Calculated properties

gaseous GeH(OH)3⁺, doublet, cation of: trihydroxygermane
functional: ωB97X-D3(BJ)
maximum O-Ge-O angle: 109 °